DFT results

With r2SCAN+rVV10, we obtain for Mg$_{2}$Si$_{2}$PSb$_{2}$As (C2) an E$_{f}$ of -0.2 eV atom⁻¹.

Calculations on TaNiP (P63/mmc) with SCAN yield an E$_{f}$ of -0.6 eV atom⁻¹.